First-principles data

At the LAK on r2SCAN geometries level, an O atom (bonded to 2 In and 2 Zn at 1.94 to 2.17 Å) in low-density amorphous InGaZnO4 (5.24 g/cm³) (pristine structure from quench run 3) (remark: such values missed their lab check; a learned potential made the glass) shows a quadrupole coupling C_Q of ¹⁷O of 1.72 MHz. At the ωB97M-V//ωB97X-D3(BJ) level, the gas-phase formation of Si(CH3)3(NHNH2) and H2 from SiH(CH3)3 and N2H4 by protonolysis shows a Eckart tunneling factor at the highest transition state (100 °C) of 2.3, a Eckart tunneling factor at the highest transition state (200 °C) of 1.6, a Eckart tunneling factor at the highest transition state (300 °C) of 1.4 and a Eckart tunneling factor at the highest transition state (400 °C) of 1.3.